First-principles data

r2SCAN predicts that Sr₂Au₄Ge₃Si in No. 115 has a N(EF) of 0.36 per eV per atom. r2SCAN predicts that KNiUS₄ in No. 11 has a N(EF) of 0.20 per eV per atom.